At the r2SCAN level, Pt at the symmetric [1-210] tilt grain boundary with (10-12) boundary plane in hcp Ru (Ru-site substitution at the loosest site, GB area per solute 0.69 nm²) (remark: this method missed its lab check) shows a segregation energy from a substitutional site in bulk Ru (negative if bound) of -0.18 eV. At the PBEsol level, Ti at the coincidence interface of Ru(0001) with Ti-terminated TiN(111) (solute coverage 1 atom per 1.01 nm², 16:13 coincidence cell, 13.9° rotation, TiN strained 0.3% and 0.3%) (remark: not checked against measurements; an idealized interface, with no sites tried inside the TiN) shows a segregation energy from a substitutional site in bulk Ru (negative if bound) (most stable site) of -0.20 eV.